According to HSE06 ΔSCF on r2SCAN geometries, a pair made of Si at the Ga position and Ca at the Ga position (Si_Ga–Ca_Ga) in gallium nitride GaN (charge 0, atom: Ca with 4 N at 2.21 to 2.26 Å, part of the defect) (remark: such values missed their lab check, which had only other elements) has a core-level Ca 2p binding-energy shift (relative to Ca on Ga's site at charge -1) of 0.55 eV.